Computed values

PET-MAD-S 1.6 (machine-learned potential) predicts that Al3CuAg2 (P3m1, no. 156) has an elastic stiffness c44 of 23.96 GPa, a Poisson's ratio (Voigt–Reuss–Hill average) of 0.361, a longitudinal sound speed in the polycrystalline material of 4.646 km s⁻¹, a polycrystalline transverse sound velocity of 2.167 km s⁻¹ and a θ_D^el of 290.9 K.
r2SCAN+rVV10 predicts that Mn2CoZn (F-43m) (remark: not the ground state) has a total magnetic moment per atom of 2.08 μB/atom.